First-principles data

Zr3C2 (space group P6_3/mmc), under 2 GPa pressure
functional: PBEsol
(V − V0)/V0: -1.452 %

rutile GeO2 (space group P4_2/mnm), under 12 GPa pressure
functional: LDA
(V − V0)/V0: -4.250 %

α-MgCl2 (space group R-3m), at 2 GPa
functional: PBE+D3(BJ)
(V − V0)/V0: -7.172 %

Al4Ba (space group I4/mmm), under 4 GPa pressure
functional: PBEsol
(V − V0)/V0: -6.274 %

ordered GaTe0.5Se0.5 (space group R3m), under 2 GPa pressure
functional: PBE+D3(BJ)
(V − V0)/V0: -5.589 %

Rh3Mo2 (space group P-3m1), under 20 GPa pressure
functional: PBEsol
(V − V0)/V0: -6.077 %

YNaAsBr (space group R3m), under 2 GPa pressure
functional: LDA
(V − V0)/V0: -5.243 %

GeSb2Se4 (space group I-4m2), under 1.5 GPa pressure
functional: PBEsol
(V − V0)/V0: -2.433 %